First-principles data

compound	space group	case	functional	remark	result
Hf2Si	I4/mcm, no. 140	(100) facet, film thickness 13.0 Å	DFT (LDA)	-	DOS near E_F (about ±0.2 eV) 0.664 states/eV per atom
InPSr	P4/nmm, no. 129	-	TM	-	DOS near E_F (about ±0.2 eV) 0.239 states/eV per atom
BaCaAu2	P4/mmm	(110) surface, 10.6 Å film	DFT-HSE06	doubtful	DOS near E_F (about ±0.2 eV) 0.552 states/eV per atom
CoMgZn12	C2/m, no. 12	(100) facet, film thickness 10.4 Å	DFT-HSE06	-	DOS near E_F (about ±0.2 eV) 0.229 states/eV per atom
InNiRuZr	F-43m, no. 216	-	BEEF-vdW	-	DOS near E_F (about ±0.2 eV) 0.752 states/eV per atom; mean Fermi speed 3.593 10⁵ m/s
NbVMn2	P4/mmm	-	DFT-HSE06	-	DOS near E_F (about ±0.2 eV) 0.235 states/eV per atom
HfScZr2	Pnma, no. 62	(001) facet, film thickness 12.8 Å	DFT-r2SCAN	-	DOS near E_F (about ±0.2 eV) 0.969 states/eV per atom
GeNiTa2	P2_1/m, no. 11	-	DFT-PBEsol	-	DOS near E_F (about ±0.2 eV) 0.746 states/eV per atom; VRH shear modulus G 92.30 GPa; Young's modulus E in the Hill approximation 242.9 GPa; Poisson's ratio (Voigt–Reuss–Hill average) 0.316; polycrystalline longitudinal sound velocity 5.027 km/s; transverse elastic wave velocity in the polycrystal 2.608 km/s
NbS3Te3W2	Cm, no. 8	isolated sheet, thickness of 3 layers	DFT-r2SCAN	-	DOS near E_F (about ±0.2 eV) 0.387 states/eV per atom
CrCo	Pmma	(001) surface, 17.2 Å film	DFT-r2SCAN	-	DOS near E_F (about ±0.2 eV) 1.054 states/eV per atom
MgRh2W	P4/mmm, no. 123	(110) facet, film thickness 8.1 Å	HISS	-	DOS near E_F (about ±0.2 eV) 0.518 states/eV per atom
RuPt2	I4/mmm	(001) surface, 17.5 Å film	DFT-HSE06	-	DOS near E_F (about ±0.2 eV) 0.925 states/eV per atom
B2 AlDy	-	-	PBEsol+U	-	DOS near E_F (about ±0.2 eV) 4.343 states/eV per atom; mean Fermi speed 0.759 10⁵ m/s; DOS spin polarization near E_F -91.82 %; largest local spin magnetic moment μ_spin 4.836 μB
Ba2PtAuAl4	Amm2	(010) surface, 10.7 Å film	DFT-HSE06	-	DOS near E_F (about ±0.2 eV) 0.448 states/eV per atom
Ag4Sn	I4/m	(110) surface, 4.6 Å film	DFT-r2SCAN	doubtful	DOS near E_F (about ±0.2 eV) 0.419 states/eV per atom
AsLa5P4	-	(001)-oriented film, approximately 11 Å thick, {110} in cubic notation, with scandium replacing the outermost lanthanum	DFT-PBEsol	-	DOS near E_F (about ±0.2 eV) 0.614 states/eV per atom
Ag4Sr	I4/mmm, no. 139	(100) facet, film thickness 8.6 Å	DFT (LDA)	doubtful	DOS near E_F (about ±0.2 eV) 0.393 states/eV per atom
CaCu4Ni2	I4/mmm, no. 139	(100) facet, film thickness 9.3 Å	HSE12	-	DOS near E_F (about ±0.2 eV) 0.265 states/eV per atom
BiScZr2	Cmcm, no. 63	-	DFT-HSE06	-	DOS near E_F (about ±0.2 eV) 0.747 states/eV per atom
AlCoCu	P2_1/m, no. 11	(100) facet, film thickness 11.5 Å	DFT-HSE06	-	DOS near E_F (about ±0.2 eV) 0.293 states/eV per atom; DOS spin polarization near E_F -18.29 %; largest local spin magnetic moment μ_spin 1.950 μB
CaPt2Y	P4/mmm, no. 123	(110) facet, film thickness 4.9 Å	DFT-PBEsol	-	DOS near E_F (about ±0.2 eV) 0.506 states/eV per atom
AgAuZr6	I4/mmm, no. 139	-	DFT-PBEsol	-	DOS near E_F (about ±0.2 eV) 0.733 states/eV per atom; VRH shear modulus G 44.98 GPa; Young's modulus E in the Hill approximation 119.4 GPa; C11 151.5 GPa; C12 88.26 GPa; C13 103.7 GPa
Au2CuNi3Sn6	P-31m, no. 162	(11-20) facet, film thickness 10.6 Å	SCAN+rVV10	-	DOS near E_F (about ±0.2 eV) 0.569 states/eV per atom
Nb3Ti3Zr	-	(001)-oriented film, ~15 Å thick, indexed on the ordered crystal's axes, outermost Zr replaced by Sc	DFT-HSE06	-	DOS near E_F (about ±0.2 eV) 0.984 states/eV per atom